First-principles data

HSE06 hybrid DFT predicts that a silicon-for-germanium substitution (site 1 of 3) in orthorhombic lanthanum palladium silver germanide La2Pd3AgGe4 (space group No. 21) (site fraction 1/12) has a substitution energy of -0.12 eV.
HSE12 gives a selenium-for-chlorine substitution in tetragonal UNCl (space group No. 129) (25% Se substitution) a net μ_spin per cell of 7 μB and a largest atomic spin magnetic moment of 1.999 μB.
r2SCAN+rVV10 predicts that the (110) tetragonal B2CS surface (space group No. 122) (5.8 Å thick film) has an electron affinity (EA) of 4.13 eV.
DFT (PBEsol) gives the (100) orthorhombic In3B2PAs4 surface (space group No. 44) (7.6 Å thick film) a work function φ of 4.53 eV.